Simulation summary

zincblende CdTe (No. 216), +1.6% uniaxial strain along [001] by r²SCAN => lowest optical phonon frequency at Γ (imaginary shown as negative) 134.7 1/cm
N2 Si1 Zn1 (No. 160), +1.6% biaxial strain in the (0001) plane, other dimensions held by PBE+D3(BJ) (remark: without LO-TO splitting) => ω_max(Γ) 981 1/cm
Fe2 Mn1 Ni2 (No. 107) by SevenNet-l3i5 (machine-learned potential) => atomic volume 10.7 Å^3/atom
Ti2 W3 (No. 69), -1.5% biaxial strain in the (010) plane by PBE => atomic volume 15.9 Å^3/atom